DFT results

Crystal, System, Theory, Remark, Result
"Se-doped BAs (F-43m, 6.25% of As sites substituted, 2.3×10²¹ cm⁻³)", "periodic array of neutral dopants, at the undoped r2SCAN lattice, no spin-orbit coupling", LAK on r²SCAN geometries, not checked against measurements, EF − EC (undoped host with the same number of electrons in jellium) 0.437 eV
"aluminum-doped cubic ZnS (space group F-43m), 3.12% Zn-site substitution, 8.0×10²⁰ cm⁻³", "periodic array of neutral dopants, at the undoped r2SCAN lattice, no spin-orbit coupling", LAK on r²SCAN geometries, not checked against measurements; the Fermi level is uncertain; the sampled k-points may miss some valleys, penetration of the Fermi level into the conduction band 0.913 eV
Zn2SnO4 (P4122) with 6.25% of the Zn sites occupied by Hf (1.5×10²¹ cm⁻³), "periodic array of neutral dopants, site beside 6 O, at the undoped r2SCAN lattice, site symmetry 2, no spin-orbit coupling", TASK on r²SCAN geometries, "not checked against measurements; another form is close in energy, and other methods may prefer it", EF − EC (undoped host with the same number of electrons in jellium) 1.841 eV
GaSb (F-43m) with S on 6.25% of the Sb sites (1.1×10²¹ cm⁻³), "periodic array of neutral dopants, at the undoped r2SCAN+rVV10 lattice, no spin-orbit coupling", LAK on r²SCAN geometries, not checked against measurements; the sampled k-points may miss some valleys, EF − EC (undoped host with the same number of electrons in jellium) 0.566 eV